DFT results

According to r2SCAN+rVV10, a top Sc atom (originally bonded to 5 F) carrying 2 py (py = pyridine) on fivefold site of ScF₃(100) (1.62 nm² cell) (remark: a state may be metastable) has a q_Bader(Sc) of 2.25 e, a net Bader charge of all ligands of 0.19 e, a Δz(Sc), outward positive of 0.29 Å, a bond length from the Sc atom to its nearest bonded surface atom of 2.01 Å and a CN of Sc to the surface (remaining bonds, excluding ligands) of 5.